Computed values

* hafnium palladium silicide (Hf<sub>3</sub>Pd<sub>2</sub>Si<sub>3</sub>) [Cmcm, no. 63]: HSE06 computed band gap 0.00 eV
* Ba<sub>2</sub>SeS [R-3m, no. 166]: HSE06 computed band gap 2.90 eV
* copper cobalt vanadium oxide (CuCoV<sub>4</sub>O<sub>12</sub>) [P1, no. 1]: HSE06 computed band gap 2.71 eV
* Cs3BeF5 [I4/mcm]: HSE06 computed band gap 8.04 eV
* C<sub>8</sub>H<sub>3</sub>Cl<sub>2</sub>FN<sub>2</sub> [P2<sub>1</sub>/c, no. 14]: HSE06 computed band gap 3.68 eV
* potassium cerium copper sulfide (KCe<sub>2</sub>CuS<sub>5</sub>) [I4/mcm, no. 140]: HSE06 computed band gap 0.92 eV
* calcium cobalt nitride (CaCoN<sub>3</sub>) [Pmma, no. 51]: HSE06 computed band gap 0.00 eV
* C<sub>8</sub>H<sub>22</sub>I<sub>6</sub>N<sub>2</sub>Sn<sub>2</sub> [C2/c, no. 15]: HSE06 computed band gap 2.98 eV